First-principles data

Task: estimate the r2SCAN ΔSCF on r2SCAN+rVV10 geometries result for a surface O atom (bonded to H and 2 Al, and to Zr of the adsorbate; donating 2 H bonds to O; level with the adsorbate-free surface's top heavy atom; one of 3 alike) beside intact adsorbed Zr(OMe)4 on hydroxylated α-Al2O3(0001) surface with 15.3 bridging OH groups per nm² (coverage 0.73 per nm²) (remark: its lab check passed, but had no case like this).
Answer: binding energy Eb of the oxygen 1s level with respect to the vacuum level of the surface without adsorbates (calibrated to one measured line) 535.77 eV, O 1s binding energy shift relative to the substrate peak 1.53 eV, O 1s core-level shift excluding final-state screening, relative to the same line of the substrate 1.06 eV and final-state relaxation term in BE(O 1s) − BE(substrate O 1s) 0.47 eV

Q: What does PBEsol on r2SCAN geometries give for a vanadium substitutional on rhodium in RhSi in No. 62 (rich limits set by the pure elements or spontaneous vacancies, ignoring other compounds) (remark: not checked against measurements)?
A: The solution energy of V under Rh-rich conditions, relative to bulk V is 1.58 eV and the solution energy of V under Si-rich conditions, relative to bulk V is -0.19 eV.

Task: estimate the harmonic transition-state theory on rev-vdW-DF2 result for the reaction HfCp(NH)Cl3* → HfCpCl3* + NH* on Hf/N-terminated HfN(100) (remark: this method missed its lab check on barriers).
Answer: log10(kf/s⁻¹) at 200 °C -9.3, log10(kf/s⁻¹) at 300 °C -5.5, log10(kf/s⁻¹) at 400 °C -2.9 and common logarithm of the rate constant of the back reaction in s⁻¹ per site, at 300 °C and unit coverages 6.7

Q: What does HSE06 ΔSCF on r2SCAN+rVV10 geometries give for an N atom (in F4H3N2W; bonded to H, N and W; donating an H bond to O) of the adsorbed product of the step O-WF5* + N2H4 → O-WF4(NHNH2)* + HF (earlier: WF6 binds at O-H and loses F as HF) on α-cristobalite SiO2(101) with 4.9 single silanols per nm² (coverage 0.61 per nm²) (remark: its lab check passed, but had no case like this; the product may have lower forms)?
A: The binding energy Eb of the nitrogen 1s level with respect to the vacuum level of the surface without adsorbates (calibrated to one measured line) is 405.76 eV.

Q: What does HSE06 ΔSCF on r2SCAN geometries give for tin at a substitutional site paired with a carbon self-interstitial in C in No. 227 (charge -2, atom: Sn with 6 C at 1.91 to 2.46 Å, part of the defect) (remark: such values missed their lab check, which had only other elements; one k-point can split like atoms by about 0.3 eV)?
A: The Sn 3d BE shift referenced to the tin-on-carbon defect with charge 0 is -2.58 eV.

Task: estimate the r2SCAN ΔSCF result for an aluminum substitutional on lanthanum paired with a nitrogen substitutional on oxygen in hexagonal La2O3 (charge -1, on the O site with 4 La at 2.37 to 2.45 Å, atom: N with 1 Al at 1.86 Å and 3 La at 2.42 to 2.51 Å, part of the defect) (remark: such values missed their lab check).
Answer: N 1s BE shift referenced to the nitrogen-on-oxygen defect with charge -1 0.21 eV, initial-state component of the N 1s XPS chemical shift, referenced to nitrogen substituting for oxygen in the -1 charge state 0.05 eV and core-hole screening contribution to the N 1s binding-energy shift with respect to substitutional N_O with charge -1 0.16 eV

Task: estimate the r2SCAN+rVV10 result for a Pca2_1 Hf0.5Zr0.5O2(111) ferroelectric capacitor with Ir(111) electrodes under short-circuit boundary conditions (6 cation planes thick, ordered alloy, fcc Ir strained to fit the film, abrupt single-domain model, polarization counted from cubic fluorite, polarized from bottom to top, with one O vacancy just under cation plane 3 from the bottom (by its place in the cubic fluorite), on a site that is fourfold in the bulk, one per 45 Å², neutral cell, planes counted from the interface that the polarization points away from) (remark: not checked against measurements).
Answer: DOS(EF) of cation plane 1 0.068 per eV per cation, DOS(EF) of cation plane 2 0.0033 per eV per cation, DOS(EF) of cation plane 3 0.00023 per eV per cation, DOS(EF) of cation plane 4 0.00024 per eV per cation, DOS(EF) of cation plane 5 0.0039 per eV per cation and DOS(EF) of cation plane 6 0.071 per eV per cation

Q: What does PW6B95-D3(BJ)//ωB97X-D3(BJ) give for the product complex (PC) for the ligand exchange Zr(CH3)Cl3(g) + Al(CH3)3(g) → Zr(CH3)2Cl2(g) + Al(CH3)2Cl(g) (singlet) (remark: not checked against measurements)?
A: The H_rel (298 K, separated reactants as zero) is -69.2 kJ mol⁻¹.

Task: estimate the optB88-vdW//rev-vdW-DF2 result for the reaction Ir(C2H4)2(Cp)* → Ir(C2H4)2* + (Cp)* on Ir(111) precovered with 7.4 O per nm² (1.61 nm² cell) (remark: the same calculation in rev-vdW-DF2 missed its lab check on clean surfaces' barriers; the barrier may be far too high, as the path may not begin at the reactant's lowest pose; any barrier to entering the layer is left out; DFT didn't follow the whole path).
Answer: apparent activation barrier, referenced to the gas-phase reactant -0.04 eV

Task: estimate the r2SCAN+rVV10 result for a Si atom (in Cl2HSi; bonded to H and 2 Cl, and to O of the surface) of reacted SiH2Cl2 (split into Cl2H2OSi (with OH from the slab, with no bond to the surface) and H (on Ge)) on (OH + H)/Ge(100)-(2×1) (one pair per dimer, all OH on one side of the row) (coverage 0.78 per nm²) (remark: other products may be lower).
Answer: Si-H bond distance 1.47 Å, Si-Cl bond distance 2.05 Å, Si–O(surf) bond length 1.61 Å and height h above the top non-H atom of the adsorbate-free slab 1.7 Å

Task: estimate the PBEsol result for Ru_2 on clean monoclinic WO3(001) (lowest form found, unreacted with the surface) (remark: the same calculation in r2SCAN+rVV10 missed its lab check; an atom lies within the surface).
Answer: energy per atom to break the cluster up completely into isolated adatoms on the surface 0.61 eV, energy to remove one atom from the cluster as an isolated adatom 1.21 eV, excess energy per atom relative to the bulk metal 2.77 eV and average energy per atom needed to remove all atoms of the cluster from the surface to vacuum as free atoms 4.99 eV

Task: estimate the r2SCAN with HSE06 band edges result for an iron substitutional on zirconium in orthorhombic O3PbZr (in the growth that favours it most, with chemical potentials relative to the elements of -2.59 eV for Fe and -9.04 eV for Zr) (remark: the defect may not keep this charge in a larger cell; not checked against measurements).
Answer: defect formation energy of the +4 charge state for EF at the valence band edge -0.22 eV